Within PBEsol+D3, full-Heusler BiAuSr$_{2}$ is found to have a calculated energy gap of 0.32 eV.
orthorhombic WTaGe$_{2}$Si$_{2}$ (Cmmm, #65) was studied in HSE06, where its calculated energy gap equals 0.00 eV.
Within MS-PBEl, Ti3C2N (I4/mmm) (on the lattice of Zr3C2N) is found to have a calculated energy gap of 0.00 eV.
Within GGA-PBEsol, monoclinic Cd$_{2}$K$_{2}$OSe$_{2}$ (C2/m, #12) (+3% biaxial strain in the (010) plane) is found to have a calculated energy gap of 1.10 eV.